Simulation summary

Calculations on cubic Mg-Ta-Ru-Ir compound MgTaRuIr(110) surface (space group F4̄3m) (t_film = 6.6 Å) with LDA (remark: doubtful: it includes the strain energy of another functional's geometry) yield a surface energy of 2.82 J/m2.

Calculations on the (110) surface of RuRhAl2 (space group Fm-3m) (6.3 Å film) with LDA (remark: doubtful) yield a density of states within about 0.2 eV of the Fermi level of 0.710 states/eV per atom.

With r2SCAN, we obtain for Sc6PtSe5 (space group C2/m) a volume of 20.8 Å³/atom.

With PBEsol, we obtain for hexagonal Co-Al compound CoAl₃(0001) surface (space group P6₃/mmc) (t_film = 15.0 Å) a work function of 3.72 eV.

Calculations on a neutral Cl self-interstitial (Clᵢ) in monoclinic Cd₃AsCl₂Br (space group Pm) (28-atom cell, chemical potentials of the pure elements) with PBEsol (remark: doubtful) yield a formation energy of -0.61 eV.

Calculations on cubic cobalt lead silicide Co₁₁PbSi₄ (space group Pm3̄m) with LDA yield a magnetic moment of 0.61 μB/atom.

With r2SCAN, we obtain for Li substituting for Be in Sr3BeN2O (space group P4/mmm) (1 in 4) (remark: doubtful: the moment doesn't fit the electron count, so bands are partly filled on this k-mesh) a net spin moment of the cell of 0.556 μB and a largest spin moment on one atom of 0.158 μB.

Calculations on a Co substitutional on Zr (Co_Zr) in scheelite-type zirconium orthogermanate (with 10% cobalt) with r2SCAN yield a net spin moment of the cell of 5 μB and a largest spin moment on one atom of 3.209 μB.